Computed values

r2SCAN+D3(BJ) run on 4H-PbI2, 2D sheet, 1 layer thick finished: ionization potential = 6.64 eV
GGA-PBEsol run on La2SnO5 in Pbam, no. 55, (010)-oriented surface, 9.7-Å-thick slab finished: ionization potential = 4.38 eV
HSE run on BaPbHgO2Br2 in Cm, no. 8, (010)-oriented surface, 6.2-Å-thick slab finished: ionization potential = 6.09 eV
SCAN+rVV10 run on W2Mo3S2Se8, 2D sheet finished: ionization potential = 5.52 eV
LDA+SOC run on RbMgAgTe2, (100) film, about 9 Å thick, with Se for the outermost Te finished: ionization potential = 4.23 eV
rev-vdW-DF2 run on Ba4SbTe2Br in I4/mmm, no. 139, (100)-oriented surface, 6.9-Å-thick slab finished: ionization potential = 3.55 eV
HSE run on AgZnVO4, (100)-oriented slab, about 8 Å thick, with selenium in place of the outermost oxygen finished: ionization potential = 6.17 eV
vdW-DF3-opt1 run on Rb2ZrBr6, (111) film, about 12 Å thick (on the ordered crystal's own axes), with Tl for the outermost Rb finished: ionization potential = 6.86 eV
HSE run on Nb3AsP2 in Fdd2, no. 43, (010)-oriented surface, 7.1-Å-thick slab finished: ionization potential = 4.05 eV
GGA-PBEsol run on K2LiScCl6 in I4/m, no. 87, (100)-oriented surface, 6.9-Å-thick slab finished: ionization potential = 6.45 eV
GGA-PBEsol run on KCN in Pmmn, (001) surface, 15.8 Å film finished: ionization potential = 6.35 eV
LDA run on MgCd2Hg2S5 in I-4m2, no. 119, (100)-oriented surface, 4.1-Å-thick slab finished: ionization potential = 5.90 eV